Calculations on LiCa2LaSe4 in P2/m with r2SCAN+rVV10 yield a ΔHf of -2.1 eV atom⁻¹.

With r2SCAN+U+rVV10, we obtain for K₆Fe₃Br₁₄ in P1 a ΔHf of -1.4 eV atom⁻¹.

Calculations on Au₅GeBi in P4/mmm with DFT (r2SCAN) yield a ΔHf of 0.1 eV atom⁻¹.

With DFT (r2SCAN), we obtain for Sc₂SbN in P4/nmm a ΔHf of -1.6 eV atom⁻¹.

Calculations on Zn₃(OH)₂F₄ in Pnnm with DFT (r2SCAN) yield a ΔHf of -2.0 eV atom⁻¹.

Calculations on C₄H₈AgFN₈ in P-1 with r2SCAN+rVV10 yield a ΔHf of -0.3 eV atom⁻¹.

Calculations on Sn₂BiSb in R-3m with r2SCAN+rVV10 yield a ΔHf of 0.0 eV atom⁻¹.

With DFT (r2SCAN), we obtain for LaRuGa3 in Pm-3m a ΔHf of -0.5 eV atom⁻¹.

Calculations on V2Ni8Rh in C2/m with DFT (r2SCAN) yield a ΔHf of -0.2 eV atom⁻¹.

With DFT (r2SCAN), we obtain for Pr₃Pt₄ in R-3 a ΔHf of -1.2 eV atom⁻¹.

Calculations on BaAuF6 in C2/m with DFT (r2SCAN) yield a ΔHf of -2.2 eV atom⁻¹.

With DFT (r2SCAN), we obtain for Hf4FePd15 in P4/mmm a ΔHf of -0.7 eV atom⁻¹.

With DFT (r2SCAN), we obtain for Nb3SiS6 in P6322 a ΔHf of -1.1 eV atom⁻¹.

As measured, Sr3NpO6 (phase not stated) has a formation enthalpy of -3125.8 kJ/mol (single crystal, 298 K). With DFT (r2SCAN), we obtain for Sr₃NpO₆ in R-3 a ΔHf of -3.3 eV atom⁻¹.

Calculations on La₂FeC₂ in Pnma with DFT (r2SCAN) yield a ΔHf of -0.1 eV atom⁻¹.

With DFT (r2SCAN), we obtain for Ag6AuGa in P4/mmm a ΔHf of 0.0 eV atom⁻¹.

With r2SCAN+rVV10, we obtain for Rb2Ag2MgBr6 in C2/m a ΔHf of -1.3 eV atom⁻¹.

With DFT (r2SCAN), we obtain for Sr₁₁Mg₂Si₁₀ in C2/m a ΔHf of -0.5 eV atom⁻¹.

With DFT (r2SCAN), we obtain for Li₂BiIO₆ in R-3 a ΔHf of -1.2 eV atom⁻¹.

Calculations on Eu₂TlIn₃ in P3m1 with DFT (r2SCAN) yield a ΔHf of -0.6 eV atom⁻¹.

Calculations on KTlMg2F6 in P4/mmm with DFT (r2SCAN) yield a ΔHf of -3.3 eV atom⁻¹.

With DFT (r2SCAN), we obtain for Sc2Ti3Ga4 in P21/c a ΔHf of -0.6 eV atom⁻¹.

With r2SCAN+rVV10, we obtain for BaYAlS₄ in P2₁/m a ΔHf of -2.1 eV atom⁻¹.

With r2SCAN+U, we obtain for BaCuAs2O7 in P21/c a ΔHf of -1.8 eV atom⁻¹.